With r2SCAN meta-GGA, we obtain for SrSnN (space group P4/nmm) a field gradient Vzz (N) of 5.06 ×10²¹ V/m², a field gradient's asymmetry (N) of 0.00, a quadrupole coupling size (N) of 2.50 MHz and a highest NQR line (N) of 1.87 MHz.